DFT results

When Mn2PbBr6 (space group No. 12) is calculated with r2SCAN+rVV10 (remark: doubtful: it includes the strain energy of another functional's geometry), the E_form is -1.35 eV atom⁻¹.
When Co5FeZr6 (space group No. 65) is calculated with PET-OMat-S (machine-learned potential), the E_form is -0.29 eV atom⁻¹.
When Ga2GeSe (space group No. 122) is calculated with DFT (PBEsol), the E_form is -0.27 eV atom⁻¹.
We ran hybrid DFT (HSE06) on AgMnBr3 (space group C2/m) and found that its E_form is -1.03 eV atom⁻¹.
We ran DFT (PBEsol) on In3Se4 (space group P-43m) and found that its E_form is -0.42 eV atom⁻¹.
When ZnCd3STe2Se (space group No. 6) is calculated with PET-OMat-S+D3(BJ) (machine-learned potential), the E_form is -0.43 eV atom⁻¹.
We ran DFT (PBEsol) on YMg2Sr (space group No. 123) and found that its E_form is -0.06 eV atom⁻¹.
We ran DFT (PBEsol) on SnTiPb2O6 (space group No. 123) and found that its E_form is -1.89 eV atom⁻¹.